Simulation summary

(NO2)RuF6 [Cmmm]; r2SCAN+rVV10; electrons per atom (filled shells, Ru 4d) 5.2; band centre from the valence band top (filled shells, Ru 4d) -4.14 eV; electrons per atom (filled shells, N 2p) 2.2; band centre from the valence band top (filled shells, N 2p) -10.84 eV; electrons per atom (filled shells, O 2p) 3.9; band centre from the valence band top (filled shells, O 2p) -7.78 eV
Na15SnGe8P [Cmcm]; DFT-r2SCAN; electrons per atom (filled shells, Sn 5s) 1.7; band centre from the valence band top (filled shells, Sn 5s) -6.46 eV; electrons per atom (filled shells, Sn 5p) 4.0; band centre from the valence band top (filled shells, Sn 5p) -0.96 eV; electrons per atom (filled shells, Ge 4s) 1.6; band centre from the valence band top (filled shells, Ge 4s) -8.20 eV
ScRuAuZn [Pmmm]; DFT-r2SCAN; electrons per atom (filled shells, Zn 3d) 10; band centre from the Fermi level (filled shells, Zn 3d) -7.37 eV
triclinic C<sub>10</sub>H<sub>8</sub>AgCuN<sub>5</sub>O<sub>8</sub> [P-1, triclinic]; r2SCAN+rVV10; electrons per atom (filled shells, Ag 4d) 9.8; band centre from the valence band top (filled shells, Ag 4d) -1.82 eV; electrons per atom (filled shells, Cu 3d) 9.2; band centre from the valence band top (filled shells, Cu 3d) -2.52 eV; electrons per atom (filled shells, C 2p) 2.2; band centre from the valence band top (filled shells, C 2p) -6.20 eV
tetragonal VFe<sub>6</sub>Ge [P4/mmm, tetragonal]; DFT-r2SCAN; electrons per atom (filled shells, Ge 4p) 3.4; band centre from the Fermi level (filled shells, Ge 4p) -4.61 eV
orthorhombic Na<sub>3</sub>Ac<sub>2</sub>(BO<sub>3</sub>)<sub>3</sub> [Amm2, orthorhombic]; DFT-r2SCAN; electrons per atom (filled shells, Ac 6d) 1.1; band centre from the valence band top (filled shells, Ac 6d) -2.73 eV; electrons per atom (filled shells, Ac 5f) 0.4; band centre from the valence band top (filled shells, Ac 5f) -2.27 eV; electrons per atom (filled shells, B 2p) 1.1; band centre from the valence band top (filled shells, B 2p) -3.85 eV
orthorhombic VCuGaAl [Pmmm, orthorhombic]; DFT-r2SCAN; electrons per atom (filled shells, V 3d) 4.2; band centre from the Fermi level (filled shells, V 3d) -1.70 eV; electrons per atom (filled shells, Cu 3d) 9.7; band centre from the Fermi level (filled shells, Cu 3d) -3.67 eV; electrons per atom (filled shells, Ga 4s) 1.1; band centre from the Fermi level (filled shells, Ga 4s) -7.48 eV
orthorhombic AgMgPt<sub>2</sub>O<sub>6</sub> [Cmmm, orthorhombic]; DFT-r2SCAN; electrons per atom (filled shells, Ag 4d) 9.4; band centre from the valence band top (filled shells, Ag 4d) -4.53 eV; electrons per atom (filled shells, Pt 5d) 7.6; band centre from the valence band top (filled shells, Pt 5d) -4.45 eV; electrons per atom (filled shells, O 2p) 5.0; band centre from the valence band top (filled shells, O 2p) -4.63 eV
BaCuP [P-6m2]; DFT-r2SCAN; electrons per atom (filled shells, Ba 5p) 6.0; band centre from the valence band top (filled shells, Ba 5p) -14.00 eV; electrons per atom (filled shells, Cu 3d) 9.8; band centre from the valence band top (filled shells, Cu 3d) -3.32 eV; electrons per atom (filled shells, P 3p) 4.7; band centre from the valence band top (filled shells, P 3p) -3.00 eV
ZnN2H4Te [P21]; r2SCAN+rVV10; electrons per atom (filled shells, Zn 3d) 10; band centre from the valence band top (filled shells, Zn 3d) -6.60 eV; electrons per atom (filled shells, N 2p) 3.9; band centre from the valence band top (filled shells, N 2p) -6.65 eV; electrons per atom (filled shells, H 1s) 0.5; band centre from the valence band top (filled shells, H 1s) -8.02 eV
triclinic C<sub>14</sub>H<sub>16</sub>AlNS<sub>2</sub> [P-1, triclinic]; r2SCAN+rVV10; electrons per atom (filled shells, N 2p) 3.6; band centre from the valence band top (filled shells, N 2p) -5.13 eV; electrons per atom (filled shells, H 1s) 0.8; band centre from the valence band top (filled shells, H 1s) -5.74 eV; electrons per atom (filled shells, Al 3p) 1.2; band centre from the valence band top (filled shells, Al 3p) -3.14 eV
LaIr2B2N [I4/mmm]; DFT-r2SCAN; electrons per atom (filled shells, La 5d) 1.7; band centre from the Fermi level (filled shells, La 5d) -3.59 eV; electrons per atom (filled shells, La 4f) 0.2; band centre from the Fermi level (filled shells, La 4f) -2.59 eV; electrons per atom (filled shells, Ir 5d) 7.9; band centre from the Fermi level (filled shells, Ir 5d) -3.26 eV
Ca2NiIr4P3 [P-4m2]; DFT-r2SCAN; electrons per atom (filled shells, Ni 3d) 8.8; band centre from the Fermi level (filled shells, Ni 3d) -2.23 eV; electrons per atom (filled shells, Ir 5d) 8.1; band centre from the Fermi level (filled shells, Ir 5d) -3.52 eV; electrons per atom (filled shells, P 3p) 3.7; band centre from the Fermi level (filled shells, P 3p) -5.33 eV
orthorhombic K<sub>4</sub>H<sub>3</sub>Cl [Cmmm, orthorhombic]; r2SCAN+rVV10; electrons per atom (filled shells, K 3p) 6.0; band centre from the valence band top (filled shells, K 3p) -12.93 eV; electrons per atom (filled shells, H 1s) 1.6; band centre from the valence band top (filled shells, H 1s) -0.35 eV; electrons per atom (filled shells, Cl 3p) 5.8; band centre from the valence band top (filled shells, Cl 3p) -2.73 eV
orthorhombic Y<sub>3</sub>Co<sub>2</sub>Sn<sub>7</sub> [Cmmm, orthorhombic]; DFT-r2SCAN; electrons per atom (filled shells, Y 4d) 2.2; band centre from the Fermi level (filled shells, Y 4d) -2.40 eV; electrons per atom (filled shells, Co 3d) 8.1; band centre from the Fermi level (filled shells, Co 3d) -1.60 eV; electrons per atom (filled shells, Sn 5s) 1.4; band centre from the Fermi level (filled shells, Sn 5s) -7.67 eV
monoclinic RbAgRuBr<sub>6</sub> [C2, monoclinic]; r2SCAN+rVV10; electrons per atom (filled shells, Rb 4p) 6.0; band centre from the valence band top (filled shells, Rb 4p) -10.19 eV; electrons per atom (filled shells, Ag 4d) 9.9; band centre from the valence band top (filled shells, Ag 4d) -2.30 eV; electrons per atom (filled shells, Ru 4d) 6.5; band centre from the valence band top (filled shells, Ru 4d) -3.11 eV
tetragonal MgRh<sub>2</sub>Ge<sub>2</sub> [I4/mmm, tetragonal]; DFT-r2SCAN; electrons per atom (filled shells, Rh 4d) 8.5; band centre from the Fermi level (filled shells, Rh 4d) -3.10 eV; electrons per atom (filled shells, Ge 4s) 1.4; band centre from the Fermi level (filled shells, Ge 4s) -9.53 eV; electrons per atom (filled shells, Ge 4p) 3.0; band centre from the Fermi level (filled shells, Ge 4p) -4.18 eV
hexagonal Mg<sub>3</sub>Ir<sub>2</sub>PdIn<sub>3</sub> [P-62m, hexagonal]; DFT-r2SCAN; electrons per atom (filled shells, In 5p) 2.5; band centre from the Fermi level (filled shells, In 5p) -3.43 eV
orthorhombic Sc<sub>2</sub>CuZn<sub>5</sub> [Cmcm, orthorhombic]; DFT-r2SCAN; electrons per atom (filled shells, Sc 3d) 2.1; band centre from the Fermi level (filled shells, Sc 3d) -1.65 eV; electrons per atom (filled shells, Cu 3d) 9.7; band centre from the Fermi level (filled shells, Cu 3d) -3.15 eV; electrons per atom (filled shells, Zn 3d) 10; band centre from the Fermi level (filled shells, Zn 3d) -7.51 eV
tetragonal CrPd<sub>6</sub>Te<sub>2</sub> [I4mm, tetragonal]; DFT-r2SCAN; electrons per atom (filled shells, Te 5p) 4.0; band centre from the Fermi level (filled shells, Te 5p) -4.14 eV
monoclinic Ba<sub>2</sub>SnTe<sub>2</sub>Se<sub>2</sub> [P2<sub>1</sub>/m, monoclinic]; r2SCAN+rVV10; electrons per atom (filled shells, Ba 5p) 6.0; band centre from the valence band top (filled shells, Ba 5p) -13.12 eV; electrons per atom (filled shells, Sn 5s) 1.3; band centre from the valence band top (filled shells, Sn 5s) -8.12 eV; electrons per atom (filled shells, Sn 5p) 2.3; electrons per atom (filled shells, Te 5s) 1.8
FeU3(PO4)6 [R3]; r2SCAN+U; electrons per atom (filled shells, P 3p) 1.0; band centre from the valence band top (filled shells, P 3p) -5.14 eV; electrons per atom (filled shells, O 2p) 4.9; band centre from the valence band top (filled shells, O 2p) -2.92 eV
tetragonal ScPd<sub>14</sub>Au [P4/mmm, tetragonal]; DFT-r2SCAN; electrons per atom (filled shells, Sc 3d) 1.6; band centre from the Fermi level (filled shells, Sc 3d) -2.74 eV; electrons per atom (filled shells, Pd 4d) 9.3; band centre from the Fermi level (filled shells, Pd 4d) -2.45 eV; electrons per atom (filled shells, Au 5d) 9.7; band centre from the Fermi level (filled shells, Au 5d) -4.17 eV
orthorhombic HfRhP [Pnma, orthorhombic]; DFT-r2SCAN; electrons per atom (filled shells, Hf 5d) 3.1; band centre from the Fermi level (filled shells, Hf 5d) -3.32 eV; electrons per atom (filled shells, Rh 4d) 8.2; band centre from the Fermi level (filled shells, Rh 4d) -3.30 eV; electrons per atom (filled shells, P 3p) 3.6; band centre from the Fermi level (filled shells, P 3p) -5.19 eV
triclinic C<sub>13</sub>H<sub>12</sub>N<sub>2</sub>O<sub>2</sub> [P-1, triclinic]; r2SCAN+rVV10; electrons per atom (filled shells, N 2p) 3.5; band centre from the valence band top (filled shells, N 2p) -3.21 eV
rhombohedral Y<sub>8</sub>C<sub>3</sub>Se<sub>3</sub>S [R-3m, rhombohedral]; DFT-r2SCAN; electrons per atom (filled shells, Y 4d) 1.9; electrons per atom (filled shells, C 2p) 3.4; band centre from the Fermi level (filled shells, C 2p) -2.00 eV; electrons per atom (filled shells, Se 4p) 4.7; band centre from the Fermi level (filled shells, Se 4p) -4.23 eV; electrons per atom (filled shells, S 3p) 4.6
monoclinic Y<sub>8</sub>NiZn<sub>2</sub> [C2/m, monoclinic]; DFT-r2SCAN; electrons per atom (filled shells, Y 4d) 2.2; band centre from the Fermi level (filled shells, Y 4d) -1.34 eV; electrons per atom (filled shells, Ni 3d) 8.8; band centre from the Fermi level (filled shells, Ni 3d) -2.12 eV; electrons per atom (filled shells, Zn 3d) 9.9; band centre from the Fermi level (filled shells, Zn 3d) -7.26 eV
tetragonal BaPd<sub>2</sub>GeAs [I4/mmm, tetragonal]; DFT-r2SCAN; electrons per atom (filled shells, Ge 4p) 2.9; band centre from the Fermi level (filled shells, Ge 4p) -2.88 eV; electrons per atom (filled shells, As 4s) 1.7; band centre from the Fermi level (filled shells, As 4s) -11.06 eV; electrons per atom (filled shells, As 4p) 3.9; band centre from the Fermi level (filled shells, As 4p) -3.24 eV
triclinic C<sub>5</sub>H<sub>4</sub>N<sub>2</sub>O<sub>3</sub>S<sub>2</sub> [P-1, triclinic]; r2SCAN+rVV10; electrons per atom (filled shells, N 2p) 4.1; band centre from the valence band top (filled shells, N 2p) -5.62 eV; electrons per atom (filled shells, S 3p) 3.8; band centre from the valence band top (filled shells, S 3p) -3.65 eV
LuAuAl [P-62m]; DFT-r2SCAN; electrons per atom (filled shells, Al 3p) 2.5; band centre from the Fermi level (filled shells, Al 3p) -3.04 eV
monoclinic AgHg<sub>2</sub>GaF<sub>8</sub> [C2/m, monoclinic]; DFT-r2SCAN; electrons per atom (filled shells, Ga 4p) 0.5; band centre from the valence band top (filled shells, Ga 4p) -5.53 eV; electrons per atom (filled shells, F 2p) 5.6; band centre from the valence band top (filled shells, F 2p) -4.33 eV
MgTiPtCu [F-43m]; DFT-r2SCAN; electrons per atom (filled shells, Ti 3d) 3.0; band centre from the Fermi level (filled shells, Ti 3d) -2.16 eV; electrons per atom (filled shells, Pt 5d) 9.1; band centre from the Fermi level (filled shells, Pt 5d) -4.01 eV; electrons per atom (filled shells, Cu 3d) 9.7; band centre from the Fermi level (filled shells, Cu 3d) -3.20 eV